amorphous SiO<sub>2</sub> with 4.1 OH/nm², HfCl4 adsorbed on a full inhibitor layer of butyl(dimethylamino)dimethylsilane (bound by SiMe2(nBu)(NMe2) + H* → SiC6H15* + C2H7N; 2.1 per nm²), less one molecule per cell,, supercell area of 1.45 nm²; ωB97M-V//r²SCAN+rVV10 (remark: not checked against measurements; one patch of a glass that a learned potential made; the slab has a lower form); molecular adsorption energy (negative if bound) -1.02 eV